| compound | space group | theory | average volume per atom [Å^3/atom] |
|---|---|---|---|
| NbB$_{3}$ | C2/c | r2SCAN+rVV10 | 8.6 |